First-principles data

LiTl2AlF6 (space group Fm-3m) / DD-RSH-CAM+SOC / computed VBM–CBM gap: 6.94 eV
monoclinic ordered Ge0.625Si0.375 (space group Pm), (001)-plane biaxial strain: +1.2% / DFT (PBEsol) / lowest zone-centre optic mode frequency (negative when imaginary): 59.32 cm-1
Ag2ZnI4 (space group I-4) / r2SCAN meta-GGA / mean atomic volume: 35.9 Å^3/atom
orthorhombic Ta2TiMo9 (space group Immm) / DFT (PBEsol) / formation energy: -0.14 eV/atom
cubic HfZn3 (space group Pm-3m) / r2SCAN+SOC / formation energy: -0.21 eV/atom
tetragonal MnGaAl (space group P4_2/mmc) / r2SCAN meta-GGA (remark: doubtful) / formation energy: -0.17 eV/atom
rhombohedral Sc2In2AlN5 (space group R-3m), P = 3 GPa / DFT (PBEsol) (remark: without LO-TO splitting) / ω_max(Γ): 671 cm-1
orthorhombic Ag2In (space group Cmcm) / r2SCAN meta-GGA / intrinsic resistivity at 300 K: 6.3 μΩ-cm
Li2BeSi (space group F-43m) / PET-OMat-S (machine-learned potential) / bulk modulus B0: 65 GPa
chalcopyrite CdSnAs2 (space group I-42d), +0.8% biaxial strain in the (110) plane / r2SCAN meta-GGA / E(ε) − E(0): 1.159 meV/atom / mean in-plane stress (negative in compression): 0.814 GPa
AgAlO2 (space group I-42d) / TPSS / E − E(P63/mmc): 107.9 meV/atom
tetragonal NaHS (space group I4/m), (001)-plane biaxial strain: +1.2% / DFT (PBEsol) / lowest zone-centre optic mode frequency (negative when imaginary): 35.27 cm-1 / relative permittivity εr (electronic contribution, averaged over directions): 3.718 / n_avg (long-wavelength limit, mean over directions): 1.928 / birefringence (ne − no): -0.129
monoclinic SnPbSi2CGe3 (space group Cm) / HSE06 hybrid DFT (remark: without LO-TO splitting) / ω_max(Γ): 680 cm-1
cubic Pb6HfO8 (space group Fm-3m) / OFR2 / formation energy: -1.52 eV/atom
trigonal BaSr2ZrSn2O9 (space group P3m1) / rigid-ion Morse (force field) / elastic stiffness constant C44: 99.37 GPa / Poisson's ratio (Voigt–Reuss–Hill average): 0.258 / speed of sound (longitudinal, polycrystalline): 6.778 km s⁻¹ / transverse sound velocity vt of the polycrystalline aggregate: 3.873 km s⁻¹ / Debye temperature (elastic): 532.4 K
CuAg (space group P-3m1) / optPBE-vdW / mean atomic volume: 15.4 Å^3/atom
CdHg4Te5 (space group Imm2) / PET-OMat-S (machine-learned potential) / bulk modulus B0: 34 GPa
trigonal Ba3Au2Zn2As4 (space group P-3m1) / BLYP / formation energy: -0.88 eV/atom
monoclinic NaAgGe2H6 (space group Pm) / PET-OMat-S (machine-learned potential) / lowest zone-centre optic mode frequency (negative when imaginary): 20.49 cm-1
trigonal SrMoF6 (space group P312), (11-20)-plane biaxial strain: +0.8% / r2SCAN meta-GGA (remark: without LO-TO splitting) / ω_max(Γ): 614 cm-1
hexagonal HfTiSi (space group P-62m) / DFT (PBEsol) / intrinsic resistivity at 300 K: 26.6 μΩ-cm
tetragonal PdAl4Si (space group P4/mmm) / DFT (PBEsol) / mean atomic volume: 17.3 Å^3/atom
SrSeS (space group Cmcm) / rev-vdW-DF2 (remark: without LO-TO splitting) / ω_max(Γ): 346 cm-1
trigonal InAl2P2As (space group P3m1) / DFT (PBEsol) / transverse sound velocity vt of the polycrystalline aggregate: 3.211 km s⁻¹ / Debye temperature (elastic): 375.7 K